{"compound": "HCOOH adsorbed on Ru(10-15) precovered with 1.8 (Cp) per nm²", "system": "1.69 nm² cell", "method": "rev-vdW-DF2", "remark": "this method missed its lab check on clean surfaces", "adsorption energy (negative if bound) [eV]": -1.18}
{"compound": "AlCl3 adsorbed on Al-terminated θ-CuAl2(001) precovered with 2.2 dimethylaminopropoxide groups per square nanometre", "system": "1.83 nm² cell, dmap: 1-dimethylamino-2-propoxide", "method": "optB88-vdW//rev-vdW-DF2", "remark": "the same calculation in rev-vdW-DF2 missed its lab check on clean surfaces; the surface itself rearranges; the layer rearranges into a higher form than its reference, and a lower one may exist", "adsorption energy (negative if bound) [eV]": -2.18}
{"compound": "hexafluoroacetylacetone (enol) adsorbed on amorphous Al2O3 with 7.2 F per nm²", "system": "molecular adsorption, coverage 0.90 nm⁻²", "method": "RPBE-D3//r2SCAN+rVV10", "remark": "not checked against measurements; one small patch, and a learned potential made the glass; the surface is metastable, as it has a lower form", "adsorption energy (negative if bound) [eV]": -1.05}
{"compound": "Ir(CH2CHCH2)(CO)3 on Ir(111) with 5.6 preadsorbed NH per nm²", "system": "simulation cell of 1.61 nm² in the surface plane", "method": "r2SCAN+rVV10//rev-vdW-DF2", "remark": "the same calculation in rev-vdW-DF2 missed its lab check on clean surfaces; a bond is so stretched that an adsorbate may be little more than its pieces; a ligand is bound by another atom than usual; the layer rearranges into a higher form than its reference, and a lower one may exist; an adsorbed state may be short-lived; the layer has a lower arrangement that the search missed; the search may have missed a lower arrangement of the layer", "adsorption energy (negative if bound) [eV]": -3.52}